First-principles data

Within MACE-MPA-0 (machine-learned potential), PbMnF6 (space group R-3) is found to have a V/N of 16 Å³/atom.